First-principles data

With RPBE on rescaled r2SCAN geometries, we obtain for F trapped at a vacancy of Al in Ta₂AlC (P6₃/mmc, No. 194) (F coordination: 2 Al + 2 Ta, incl. E_f of the Al vacancy, μ_F from F₂(g), μ_Al from elemental Al) (remark: not checked against measurements) a heat of solution without zero-point correction of -0.13 eV and a heat of solution with the ZPE correction calculated in r2SCAN of -0.11 eV. Calculations on one He atom in silicon-rich hydrogenated amorphous silicon nitride (SiN:H) with 13% H (modelled as Si52N56H16) (at one cell's lowest site, centred 2.15 Å from the nearest atom of the undisturbed glass, closest contact He to H 2.19 Å) with r2SCAN+rVV10 (remark: not checked against measurements; the glass is a bond-switching model) yield an insertion energy (from the gas phase, negative when bound) of 0.00 eV and a vibrational zero-point contribution to the solution energy E_sol of 0.03 eV. Calculations on an extra Rh atom in amorphous La2Si2O7 (charge +2, Fermi level at mid-gap, mean over cells' lowest sites) with PBEsol on r2SCAN geometries (remark: not checked against measurements; a learned potential made the glass; the glass settled further in some cells) yield a solution energy referenced to bulk Rh of 2.82 eV and an insertion energy relative to an isolated Rh atom of -3.85 eV. With PBEsol on r2SCAN geometries, we obtain for an interstitial vanadium atom in WSi₂ (tungsten silicide) (I4/mmm, No. 139) (remark: not checked against measurements; may not be converged with the cell's size) a solution energy of V relative to bulk V of 6.57 eV. Calculations on an excess Na atom in non-crystalline Ti₃₈B₂₅N₃₇ (inserted into the largest voids, then relaxed, average over sites) with PBEsol on r2SCAN geometries (remark: not checked against measurements; a learned potential made the glass) yield a solution energy referenced to bulk Na of 0.51 eV. Calculations on substitutional Ga on the Ti site (GaTi) in TiSi (titanium monosilicide) (Pnma, No. 62) with r2SCAN meta-GGA (remark: not checked against measurements) yield a heat of solution of gallium (references: bulk Ga and bulk Ti) of 3.85 eV. Calculations on P trapped at a vacancy of Ti in TiN (titanium(III) nitride) (Fm3̄m, No. 225) (relative to the defect-free crystal, P adjacent to 3 N, PH₃ as P source and H₂ as by-product, pure Ti as reservoir for the removed Ti) with r2SCAN+rVV10 on rescaled r2SCAN geometries (remark: not checked against measurements) yield a heat of solution without zero-point correction of 6.24 eV and a heat of solution with the ZPE correction calculated in r2SCAN of 6.07 eV. With r2SCAN+rVV10 on rescaled r2SCAN geometries, we obtain for I trapped at a vacancy of Ti in TiC (titanium(IV) carbide) (Fm3̄m, No. 225) (relative to the defect-free crystal, I adjacent to 6 C, HI as I source and H₂ as by-product, pure Ti as reservoir for the removed Ti) (remark: not checked against measurements) a heat of solution without zero-point correction of 10.15 eV and a heat of solution with the ZPE correction calculated in r2SCAN of 10.17 eV.